Compound  Symmetry  System  Functional  Density of states within about 0.2 eV of the Fermi level [states/eV per atom]
Ta2V3  Fmmm  at 8 GPa  rev-vdW-DF2  1.322